Simulation summary

Calculations on cobaltous chloride (CoCl2) in #164 with rev-vdW-DF2 yield a net moment of 1.00 μB/atom. With PET-MAD-S 1.6 (machine-learned potential), we obtain for Al3Bi2GaPSb in #8 a bulk modulus of 53 GPa.